Simulation summary

We ran r²SCAN on an O atom (bonded to 1 In, 1 Ga and 1 Zn; 3.28 Å from the defect) at interstitial H (charge -1; as H on metal; nearest metals In at 1.9 Å, In at 2.3 Å, Ga at 3.2 Å, In at 3.2 Å and In at 3.3 Å) in reduced-density amorphous InGaZnO₄ (ρ = 5.53 g cm⁻³) (remark: such values missed their lab check; a learned potential made the glass; usually not the lowest form at this charge) and found that its ¹⁷O quadrupole coupling C_Q (eQV_zz/h) is 5.89 MHz and its electric field gradient asymmetry parameter is 0.35. We ran ωB97M-V without VV10//ωB97X-D3(BJ) on gaseous GaH2(OH) (name: dihydrido(hydroxo)gallium) (remark: not checked against measurements) and found that its α_iso (static, electronic) is 5.16 Å3. When interstitial H near the interface of amorphous Al2O3 on amorphous InGaZn4O7 (4.5 Å into the amorphous Al2O3 from interface 1, bonded to 1 O at charge +1, bonded to 2 Al at charge -1) is calculated with HSE (remark: one site in one model), the integrated spin density in charge state -1 is 0.00 μB, the distance from the H atom to its nearest bonded neighbor, Al, in the -1 charge state is 1.695 Å and the q_IAO(H), charge state -1 is -0.28 e. We ran LAK on r²SCAN geometries on a Zn atom (neighbours O at 1.93, 1.94, 2.00 and 2.04 Å; nearest metal Zn at 2.99 Å; 4.14 Å from the defect) at an O vacancy holding two H (charge +1; as two H on metals; the missing O was bonded to 4 Zn; nearest metals Zn at 1.7 Å, Zn at 2.0 Å, Zn at 2.5 Å, Zn at 3.2 Å and Zn at 3.5 Å) in amorphous In-Zn oxide (In:Zn = 1:3) (remark: a learned potential made the glass; the structure isn't a minimum in HSE06; the isotropic part lacks core polarization; this form is never the stable one in HSE06) and found that its a_iso(⁶⁷Zn) is -12.1 MHz, its smallest-magnitude principal component of the zinc-67 hyperfine interaction is -9.1 MHz, its intermediate-magnitude principal value of the ⁶⁷Zn hyperfine tensor is -11.8 MHz and its principal value of A(⁶⁷Zn) with the largest magnitude is -15.5 MHz. When 1/2[110](001) slip in Rh (#225) is calculated with RPBE on r²SCAN geometries (remark: not checked against measurements), the γ_usf with in-plane atomic positions held fixed and relaxation along the plane normal is 973 mJ/m². When MgIn3 (Pm-3m) is calculated with GGA-PBEsol (remark: not checked against measurements), the squared Drude plasma energy is 75.7 eV². When a vacancy of Hf next to a vacancy of O in HfSiO4 (I41/amd) (charge -3, spin 1/2, about Cs symmetry, nucleus: O with 1 Si at 1.63 Å and 2 Hf at 2.12 to 2.26 Å, 1.63 Å from the atom with the most spin, mean of 2 alike) is calculated with PBEsol on HSE06 geometries, the isotropic hyperfine interaction with the oxygen-17 nucleus is -35.5 MHz, the uniaxial hyperfine constant b of the oxygen-17 nucleus (A∥ = a + 2b) is -9.60 MHz, the ¹⁷O quadrupolar coupling constant CQ is -2.76 MHz and the site spin magnetisation (Voronoi-cell integration) is 0.059 electrons. When interstitial O at the asymmetric 64° grain boundary (8 -9 1 12)/(3 2 -5 -18) in hcp Ru (site ranked 64 of 159 from the most stable by a learned potential, 0.8 solute atoms per nm²) is calculated with GGA-PBEsol (remark: not checked against measurements), the energy of segregation from the most favorable bulk Ru site (negative for exothermic segregation) is -1.49 eV.